First-principles data

an As vacancy near the interface of Al2O3 on As-terminated In0.5Ga0.5As(001), 1.1 Å into the In0.5Ga0.5As from interface 1, the upper As-terminated (001) face of In0.5Ga0.5As against Al2O3 / HISS (remark: one site in one model; the same calculation in HSE06 missed its lab check) / trap energy ET − EV for the +3/+1 transition, with respect to the In0.5Ga0.5As valence band: 0.39 eV